WMoSiGe₃ (No. 8), neutral point defect V(W), 36 atoms per supercell, pure elements as reference / GGA-PBEsol / formation enthalpy: 1.89 eV
Ru₂RhAl₃ (No. 123), neutral point defect V(Al) (next to 4 Rh and 4 Ru), 24 atoms per supercell, pure elements as reference / MS-B86bl (remark: doubtful: it includes the strain energy of another functional's geometry) / formation enthalpy: 4.60 eV